Simulation summary

1. trigonal V₆C₅(0001) on a tetragonal ZrO₂(001) substrate: r2SCAN+rVV10 (remark: this method failed a lab check: work of separation) interfacial work of separation 3.01 J/m^2
2. cubic CoGa(111) on a hexagonal CdS(101̄0) substrate: r2SCAN+rVV10 (remark: this method failed a lab check: work of separation) interfacial work of separation 1.85 J/m^2
3. hexagonal MoSe₂(0001) on an orthorhombic PbO(100) substrate: r2SCAN+rVV10 interfacial work of separation 0.35 J/m^2, shortest nearest-neighbor distance across the interface 3.70 angstrom, interfacial dipole shift 0.21 eV
4. cubic TiW(100) [bcc (100)] on a TaN(101̄0) (P6̄m2) substrate: r2SCAN+rVV10 interfacial work of separation 3.37 J/m^2, shortest nearest-neighbor distance across the interface 1.92 angstrom, contact potential difference (CPD) -1.70 eV